When zircon-type lutetium orthovanadate is calculated with HSE06, with r²SCAN's spin-orbit correction, the calculated band gap energy Eg of the photodiode material is 4.48 eV.
When AgBiOTe (space group P4/nmm) is calculated with HSE06, with r²SCAN's spin-orbit correction, the calculated band gap energy Eg of the photodiode material is 0.40 eV.
When BiAuBa2 (space group No. 225) (wavelength: 850, thickness: 1500, diameter: 30, bias: 3, gap: HSE06, bands: hse06, electron mobility: 150, hole mobility: 110) is calculated with HSE06, with r²SCAN's spin-orbit correction (remark: with an input set by hand), the calculated band gap energy Eg of the photodiode material is 0.56 eV.
We ran HSE06, with r²SCAN's spin-orbit correction on CdK2GeS4 (space group No. 121) and found that its calculated band gap energy Eg of the photodiode material is 3.71 eV.
When AlGeO3 (space group No. 162) is calculated with HSE06, with r²SCAN's spin-orbit correction, the calculated band gap energy Eg of the photodiode material is 5.04 eV.
We ran HSE06, with r²SCAN's spin-orbit correction on lanthanum stannate (space group No. 227) and found that its calculated band gap energy Eg of the photodiode material is 4.39 eV.
When barium hexaselenohypodiphosphate (space group No. 14) is calculated with HSE06, with r²SCAN's spin-orbit correction, the calculated band gap energy Eg of the photodiode material is 3.15 eV.
When Ba3Si4P6 (space group No. 11) is calculated with HSE06, with r²SCAN's spin-orbit correction, the calculated band gap energy Eg of the photodiode material is 1.06 eV.
When NaGe2N3 (space group No. 36) (wavelength: 355, thickness: 2000, diameter: 50, bias: 3, gap: HSE06, bands: semilocal) is calculated with HSE06, with r²SCAN's spin-orbit correction, the calculated band gap energy Eg of the photodiode material is 4.04 eV.
We ran HSE06, with r²SCAN's spin-orbit correction on K5Te3 (space group No. 87) (wavelength: 850, thickness: 1500, diameter: 30, bias: 3, gap: HSE06, bands: hse06, hole mobility: 1.5) (remark: with an input set by hand) and found that its calculated band gap energy Eg of the photodiode material is 0.80 eV.
When γ-yttrium disilicate is calculated with HSE06, with r²SCAN's spin-orbit correction, the calculated band gap energy Eg of the photodiode material is 6.73 eV.
We ran HSE06, with r²SCAN's spin-orbit correction on spinel mercury indium sulfide and found that its calculated band gap energy Eg of the photodiode material is 1.42 eV.